First-principles data

[DFT (r2SCAN)] trigonal Pb3Al3SbSi2O14 in P321, No. 150: electronic permittivity by r2SCAN = 3.74